Computed values

GGA-PBEsol run on amorphous SiO₂ with a surface OH density of 4.1 nm⁻², band of the Si-O stretch of OH bonded to Hf and Si (one mode per cell) at the reacting site before the step O-H* + O-HfI3* → (O)2HfI2* + HI (earlier: HfI4 binds at O-H and loses I as HI), cell area 1.5 nm² (remark: one small patch, and a learned potential made the glass) finished: mean internuclear distance r of the bonds taking part in the stretch = 1.670 Å